First-principles data

With r2SCAN+SOC, we obtain for SrMgAg5 (space group I-4m2) a D(E) averaged from about 0.2 eV below to about 0.2 eV above E_F of 0.369 states/eV per atom.